## YAu$_{3}$ [Pmmn, no. 59]
DFT-r2SCAN results
remark: 29% if the elements aren't told apart
percentage area of the main crystallographic form in the equilibrium habit: 20 %

## Mg2CdTe3 [Cc]
r2SCAN+rVV10 results
percentage area of the main crystallographic form in the equilibrium habit: 33 %
Wulff crystal sphericity: 0.90

## Mn$_{4}$Co$_{4}$GeSi$_{3}$ [Pm, no. 6]
DFT-r2SCAN results
remark: 28% if the elements aren't told apart
percentage area of the main crystallographic form in the equilibrium habit: 15 %

## TiTa$_{8}$ [I4/mmm, no. 139]
r2SCAN+rVV10 results
remark: 56% if the elements aren't told apart
percentage area of the main crystallographic form in the equilibrium habit: 33 %

## Ti$_{4}$CN [Imma, no. 74]
DFT-r2SCAN results
remark: 77% if the elements aren't told apart
percentage area of the main crystallographic form in the equilibrium habit: 52 %

## ordered Hg$_{0.25}$Cd$_{0.75}$Se [P$\bar{4}$m2, no. 115]
DFT-PBEsol results
remark: 63% if the elements aren't told apart
percentage area of the main crystallographic form in the equilibrium habit: 38 %

## FeCo$_{5}$Ga$_{2}$ [I4/mmm, no. 139]
r2SCAN+rVV10 results
remark: 69% if the elements aren't told apart
percentage area of the main crystallographic form in the equilibrium habit: 37 %

## LiSn$_{3}$Te$_{4}$ [I4/mmm, no. 139]
r2SCAN+rVV10 results
remark: 65% if the elements aren't told apart
percentage area of the main crystallographic form in the equilibrium habit: 49 %

## Hf$_{2}$ZnAl$_{3}$ [R$\bar{3}$m, no. 166]
DFT-r2SCAN results
remark: 54% if the elements aren't told apart
percentage area of the main crystallographic form in the equilibrium habit: 26 %

## Mn5Co6Ga [Cmmm]
DFT-r2SCAN results
remark: 29% if the elements aren't told apart
percentage area of the main crystallographic form in the equilibrium habit: 21 %

## TiWRe [I4mm, no. 107]
r2SCAN+rVV10 results
remark: 50% if the elements aren't told apart
percentage area of the main crystallographic form in the equilibrium habit: 34 %

## Zr$_{2}$V$_{2}$FeCo [Amm2, no. 38]
DFT-r2SCAN results
remark: 36% if the elements aren't told apart
percentage area of the main crystallographic form in the equilibrium habit: 25.7 %

## Sc$_{3}$AsS$_{2}$ [Immm, no. 71]
r2SCAN+rVV10 results
remark: 100% if the elements aren't told apart
percentage area of the main crystallographic form in the equilibrium habit: 67 %

## Fe8Al3 [R-3m]
r2SCAN+rVV10 results
remark: 52% if the elements aren't told apart
percentage area of the main crystallographic form in the equilibrium habit: 26 %

## ScZr$_{2}$N$_{3}$ [Immm, no. 71]
r2SCAN+rVV10 results
remark: 98% if the elements aren't told apart
percentage area of the main crystallographic form in the equilibrium habit: 66.8 %

## Ta3GaSi [Cmmm]
DFT-r2SCAN results
remark: 50% if the elements aren't told apart
percentage area of the main crystallographic form in the equilibrium habit: 28 %

## Mn$_{5}$Si [C2/m, no. 12]
DFT-r2SCAN results
remark: 71% if the elements aren't told apart
percentage area of the main crystallographic form in the equilibrium habit: 36 %

## HfTi$_{5}$N$_{6}$ [C2/m, no. 12]
r2SCAN+rVV10 results
remark: 100% if the elements aren't told apart
percentage area of the main crystallographic form in the equilibrium habit: 67 %

## Pd$_{6}$Te [R$\bar{3}$m, no. 166]
DFT-r2SCAN results
remark: 37% if the elements aren't told apart
percentage area of the main crystallographic form in the equilibrium habit: 24 %

## Fe8Al [R-3]
DFT-r2SCAN results
remark: 37% if the elements aren't told apart
percentage area of the main crystallographic form in the equilibrium habit: 20 %

## Mg$_{2}$ZrRh$_{3}$ [P$\bar{3}$m1, no. 164]
DFT-r2SCAN results
remark: 58% if the elements aren't told apart
percentage area of the main crystallographic form in the equilibrium habit: 30 %

## ScZrNi$_{2}$Sn$_{2}$ [R3m, no. 160]
r2SCAN+rVV10 results
remark: 33% if the elements aren't told apart
percentage area of the main crystallographic form in the equilibrium habit: 28 %

## MoNi3 [Pmmn]
DFT-r2SCAN results
remark: 37% if the elements aren't told apart
percentage area of the main crystallographic form in the equilibrium habit: 26 %

## Ta$_{2}$VC$_{3}$ [C2/m, no. 12]
DFT-r2SCAN results
remark: 100% if the elements aren't told apart
percentage area of the main crystallographic form in the equilibrium habit: 67 %